[r²SCAN + transition-state theory with a kT/h prefactor] Ge dangling bond back-bonded to two Ge and one O near the SiO2/Ge(001) interface, 0.6 Å into the Ge from interface 1, total charge +1, reaction: Ge-H + H in a bond of the channel → bare Ge + H2 (remark: one path at one site in one model; an end point may not be fully relaxed; not checked against measurements): log10 of the zero-point-corrected forward rate per second (at 125 °C) = 5.5, log10 of the zero-point-corrected forward rate per second (at 400 °C) = 8.8
[r²SCAN + transition-state theory with a kT/h prefactor] O vacancy in the vicinity of the a-In3GaZn2O8/a-HfO2 interface, 1.2 Å into the amorphous In3GaZn2O8 from interface 1, total charge +2, reaction: H in the O vacancy + H on a nearby anion → the vacancy + H2 (remark: one path at one site in one model; the H2 is bound to the site; not checked against measurements): log10 of the zero-point-corrected forward rate per second (at 125 °C) = -16.6, log10 of the zero-point-corrected forward rate per second (at 400 °C) = -4.3
[r²SCAN + transition-state theory with a kT/h prefactor] Si0.5Ge0.5(001)/SiO2 interface with Si0.5Ge0.5 pseudomorphically strained to Si, Si dangling bond (backed by two Si and one Ge, a model of the Pb1 centre) near the interface, 1.0 Å into the Si0.5Ge0.5 from interface 1, total charge 0, reaction: Si• + H2 → Si-H + H (remark: one path at one site in one model; the same calculation in HSE06 missed its lab check): log10 of the zero-point-corrected forward rate per second (at 125 °C) = -1.0, log10 of the zero-point-corrected forward rate per second (at 400 °C) = 4.9
[RPBE + transition-state theory with a kT/h prefactor] SiO2/Si(110), Si dangling bond (backed by three Si, a centre of the Pb family) near the interface, 0.9 Å into the Si from interface 1, total charge 0, reaction: Si• + HF → Si-F + H (remark: one path at one site in one model; the released atom ends up bonded, not free; not checked against measurements): log10 of the zero-point-corrected forward rate per second (at 125 °C) = 4.3, log10 of the zero-point-corrected forward rate per second (at 400 °C) = 8.0, log10 of the zero-point-corrected reverse rate per second (at 125 °C) = -0.4, log10 of the zero-point-corrected reverse rate per second (at 400 °C) = 5.3